r²SCAN on HSE06 geometries run on zinc-blende GaAs in F-43m, cubic, Ga vacancy next to As-site Te, charge 0, spin 1, about C3v symmetry, nucleus: As with 4 Ga at 2.45 to 2.47 Å, 4.11 Å from the atom with the most spin, mean of 3 alike (remark: the ground state is unsure; probably depends on the cell's size) finished: arsenic-75 quadrupolar coupling constant CQ = 7.11 MHz, spin density integrated over the atom's Voronoi cell = 0.032 electrons